First-principles data

r2SCAN with HSE06 band edges gives interstitial Cu in rutile SnO2 in P42/mnm (remark: a lower state may be missing; such peaks were too low in GaN) a luminescence band maximum for radiative capture of a hole by the defect with charge +1 of 1.35 eV.
ωB97M-V//ωB97X-D3(BJ) predicts that gaseous PhEt (name: ethylbenzene) has a cation relaxation energy (E_relaxed − E_neutral geometry) of -0.17 eV.